tricarbonyl(2,3-dimethylbutadiene)ruthenium adsorbed on bare Co(0001), coverage 0.68 per nm², intact
functional: rev-vdW-DF2
shortest bond from adsorbate Ru to surface Co: 2.52 Å